{"compound": "ZrTiO4", "space_group": "I-4m2", "system": "(100) surface, 5.8 Å film", "method": "PBE", "E_vac − E_CBM [eV]": 3.9}
{"compound": "zinc-blende GaP", "space_group": "F-43m, #216", "system": "(110)-oriented surface, 7.8 Å thick film", "method": "r²SCAN", "E_vac − E_CBM [eV]": 4.1, "experiment": "electron affinity = 3.45 eV (single crystal, (110) face, cleaved surface, approximate preliminary value, photoemission)"}
{"compound": "BeCd2SSe2", "space_group": "Imm2, #44", "system": "(010)-oriented surface, 18.4 Å thick film", "method": "SCAN", "E_vac − E_CBM [eV]": 4.1}
{"compound": "Li4NCl", "space_group": "R-3m", "system": "(11-20) surface, 7.2 Å film", "method": "HSE06@PBE", "E_vac − E_CBM [eV]": 1.8}
{"compound": "rock-salt BaO", "space_group": "Fm-3m", "system": "(001) surface, 11.0 Å film", "method": "HSE06@PBE", "E_vac − E_CBM [eV]": 0.9, "experiment": "BaO (Fm-3m): electron affinity = 0.6 eV (approximate, oxide cathode, photoemission and absorption thresholds)"}
{"compound": "stishovite (SiO2)", "space_group": "P42/mnm, #136", "system": "(100)-oriented surface, 4.2 Å thick film", "method": "PBEsol+D3(BJ)", "E_vac − E_CBM [eV]": 4.2, "experiment": "SiO2 (amorphous): electron affinity = 0.9 eV (298 K)"}
{"compound": "CaCd2P2", "space_group": "P-3m1, #164", "system": "(11-20)-oriented surface, 8.6 Å thick film", "method": "PBE0@PBE", "E_vac − E_CBM [eV]": 3.0}
{"compound": "CdHgTe2", "space_group": "P3m1, #156", "system": "(11-20)-oriented surface, 11.5 Å thick film", "method": "PBE", "E_vac − E_CBM [eV]": 4.2}
{"compound": "GaAlP2", "space_group": "R3m, #160", "system": "(11-20)-oriented surface, 3.9 Å thick film", "method": "PBEsol", "E_vac − E_CBM [eV]": 3.8}
{"compound": "MgCd2PAs", "space_group": "P3m1", "system": "(11-20) surface, 6.3 Å film", "method": "revPBE", "E_vac − E_CBM [eV]": 4.6}
{"compound": "Na3In2CoO6", "space_group": "C2/m, #12", "system": "(010)-oriented surface, 9.4 Å thick film", "method": "PBEsol", "E_vac − E_CBM [eV]": 3.2}
{"compound": "InGaAlAs3", "space_group": "Cm, #8", "system": "(010)-oriented surface, 4.2 Å thick film", "method": "PBE", "E_vac − E_CBM [eV]": 3.6}